PET-OMat-S (machine-learned potential) predicts that La2CuPS5 (Ima2) has a min. optical phonon freq. at Γ (imag. as negative) of -49.64 cm^-1.

hybrid DFT (HSE06) gives FeIr2Mn (#119) (remark: without LO-TO splitting) an ω_max(Γ) of 280 cm^-1.